Calculations on a surface Zn atom (bonded to 3 O, and to Br of the adsorbate; 1.5 Å below the adsorbate-free surface's top heavy atom; one of 2 alike) beside reacted HBr (split into Br (on Zn) and H (on O)) on bare amorphous InGaZnO4 (coverage 0.86 per nm²) with HSE06 ΔSCF on r2SCAN+rVV10 geometries (remark: its lab check passed, but had no case like this; one small patch, and a learned potential made the glass; other products may be lower) yield a Zn 2p3/2 chemical shift referenced to the substrate's own Zn 2p3/2 line of 0.31 eV.